First-principles data

Q: What does LDA give for Ni1 Ru1 Si4 (R-3m, rhombohedral)?
A: The electronic density of states near the Fermi level (within about 0.2 eV) is 0.342 states/eV per atom.

Q: What does LDA give for Fe1 Mn3 Ni4 (Cmmm, orthorhombic)?
A: The electronic density of states near the Fermi level (within about 0.2 eV) is 0.920 states/eV per atom, the spin polarisation of the electronic states near the Fermi level is -55.08 % and the max. atomic spin moment m_s is 3.354 μB.

Q: What does r²SCAN give for As2 Sb2 Zn4 Zr1 (P4/mmm, tetragonal) (-1.5% isotropic strain within the (001) plane)?
A: The electronic density of states near the Fermi level (within about 0.2 eV) is 0.281 states/eV per atom and the average in-plane normal stress (+ tensile, − compressive) is -1.930 GPa.

Task: estimate the GGA-PBE result for fluorite-type GeO2 (at a pressure of 6 GPa).
Answer: electronic density of states near the Fermi level (within about 0.2 eV) 0.044 states/eV per atom and relative enthalpy ΔH vs. the P6222 polymorph 158.3 meV/atom

Task: estimate the GGA-PBEsol result for As1 Cd3 P1 (Cmme, orthorhombic).
Answer: electronic density of states near the Fermi level (within about 0.2 eV) 0.213 states/eV per atom

Task: estimate the GGA-PBE result for L10 PdZn (P4/mmm, tetragonal) (uniaxial strain ε = -1.6% along [001]).
Answer: electronic density of states near the Fermi level (within about 0.2 eV) 0.216 states/eV per atom and ⟨v_F⟩ 11.43 10⁵ m/s

Task: estimate the GGA-PBE result for C2 Hf1 Ti1 (R-3m, rhombohedral) (-0.75% isotropic strain within the (0001) plane).
Answer: electronic density of states near the Fermi level (within about 0.2 eV) 0.148 states/eV per atom, strain-induced change in total energy 2.271 meV/atom and average in-plane normal stress (+ tensile, − compressive) -4.035 GPa

Task: estimate the GGA-PBE result for LiLaAg2 (P4/mmm) (-1.6% uniaxial strain along [110]).
Answer: electronic density of states near the Fermi level (within about 0.2 eV) 0.692 states/eV per atom, ⟨v_F⟩ 5.025 10⁵ m/s, strain-induced change in total energy 0.473 meV/atom and uniaxial stress (+ tensile, − compressive) -0.354 GPa

Q: What does WC give for Ca1 Cu1 O1 Se1 (Cmcm, orthorhombic)?
A: The electronic density of states near the Fermi level (within about 0.2 eV) is 0.401 states/eV per atom.

Task: estimate the rev-vdW-DF2 result for Ge5 Si3 Sn2 (R3m, rhombohedral) (uniaxial strain ε = -4.5% along [1-100]).
Answer: electronic density of states near the Fermi level (within about 0.2 eV) 0.096 states/eV per atom

Q: What does PBE+D3 give for InTe-II?
A: The electronic density of states near the Fermi level (within about 0.2 eV) is 0.480 states/eV per atom.

Task: estimate the vdW-DF-C09 result for Ag2 Cu1 Sn1 (P3m1, trigonal) (at a pressure of 5 GPa).
Answer: electronic density of states near the Fermi level (within about 0.2 eV) 0.288 states/eV per atom